Calculations on a surface Si atom (bonded to 3 Si, and to C of the adsorbate; 2.0 Å below the adsorbate-free surface's top heavy atom) beside reacted AlMe2Cl (split into CH3AlBrCl (with Br from the slab, with no bond to the surface) and CH3 (on Si)) on 2×1-reconstructed Si(100) slab with both atoms of every dimer singly Br-terminated (coverage 0.85 × 10¹⁴ cm⁻²) with r2SCAN on r2SCAN+rVV10 geometries (remark: other products may be lower) yield a Q_Bader of Si (ground state) of 0.99 e and a Bader charge on Si in the core-hole state, including the charge of the hole of -0.62 e.